Q: What does SevenNet-0+D3(BJ) (machine-learned potential) give for KNaLiAu3P2 (R3m) (remark: doubtful: the cell and its end members may not have kept one structure)?
A: The excess enthalpy over a mechanical mixture of R-3m KNa2Au3P2 and R-3m KLi2Au3P2 is 5.668 meV/atom.